compound  space group  theory  remark  theoretical onset above band gap [eV]  onset of direct absorption at 10 per μm [eV]  direct absorption at 589 nm [per μm]  efficiency of an ideal solar cell 0.5 μm thick by direct absorption [%]
defect chalcopyrite HgGa2Te4  I-4  r²SCAN shifted to the HSE06 gap + spin-orbit coupling  -  0.14  2.22  6.3  28.5
Bi3BS6  Cmc21  r²SCAN shifted to the HSE06 gap + spin-orbit coupling  -  0.03  1.82  25  30.2
ordered MgTe0.5Se0.5  P3m1  r²SCAN+rVV10 shifted to the HSE06 gap  -  0.48  4.43  0.00  4.6
CsRhTe2  R-3m  r²SCAN shifted to the HSE06 gap + spin-orbit coupling  -  0.20  1.52  46  25.4
KNaCeBr6  P42nm  r²SCAN+rVV10 shifted to the HSE06 gap  -  0.18  2.81  0.00  11.8
Ba3P6Sn4  P21/m  r²SCAN+rVV10 shifted to the HSE06 gap  -  0.67  2.35  3.4  16.8
BiCaNa  P-62m  r²SCAN shifted to the HSE06 gap + spin-orbit coupling  -  0.25  1.63  26  6.2
Tl3MgIn3Br8  R-3m  r²SCAN+rVV10 shifted to the HSE06 gap  -  0.09  3.24  0.00  11.7
Dy3NS3  Pnma  r²SCAN shifted to the HSE06 gap  4f levels left out  0.53  3.48  0.00  6.8
Cl6KNaTa  P-31c  r²SCAN+rVV10 shifted to the HSE06 gap  -  0.14  5.08  0.00  9.4
AlBiK2Te4  I-42m  r²SCAN+rVV10 shifted to the HSE06 gap  -  0.72  1.99  22  13.5
Bi2NdRb3Se6  C2/m  r²SCAN+rVV10 shifted to the HSE06 gap  4f levels left out  0.38  3.00  0.00  5.1